1. Nb3GaC (space group Cmcm), Ti substituting for Nb (14-fold site), 1 in 18: optPBE-vdW (remark: doubtful: it includes the strain energy of another functional's geometry) substitutional energy -0.35 eV
2. orthorhombic Ba$_{2}$PdCu$_{3}$Sb$_{4}$ (space group C222, orthorhombic), germanium substitutional on antimony (Ge$_{\mathrm{Sb}}$) (site 2 of 3), 1 in 12: PBEsol substitutional energy 0.27 eV
3. A15 Ti$_{3}$Ir, zinc substitutional on iridium (Zn$_{\mathrm{Ir}}$), 1 in 8: PET-OMat-S (machine-learned potential) substitutional energy 1.99 eV
4. triclinic HfZr$_{2}$MoC$_{4}$ (space group P$\bar{1}$, triclinic), fluorine substitutional on carbon (F$_{\mathrm{C}}$) (next to 2 Hf, 1 Mo and 3 Zr), 1 in 16: PET-MAD-S 1.6 (machine-learned potential) substitutional energy -3.49 eV
5. trigonal SiC (space group P3m1, trigonal), tellurium substitutional on silicon (Te$_{\mathrm{Si}}$) (site 4 of 5), 1 in 20: r2SCAN+rVV10 substitutional energy 7.57 eV
6. chalcopyrite ZnSnAs$_{2}$, gold substitutional on zinc (Au$_{\mathrm{Zn}}$), 1 in 8: PBEsol substitutional energy 0.89 eV
7. trigonal YSc$_{4}$InN$_{6}$ (space group P3m1, trigonal), titanium substitutional on scandium (Ti$_{\mathrm{Sc}}$) (site 3 of 4), 1 in 12: PET-MAD-S 1.6+D3(BJ) (machine-learned potential) substitutional energy 0.56 eV
8. La5Ru2Zn (space group Fmmm), Hf substituting for La (3-fold site), 1 in 20: optB86b-vdW (remark: doubtful: it includes the strain energy of another functional's geometry) substitutional energy 0.55 eV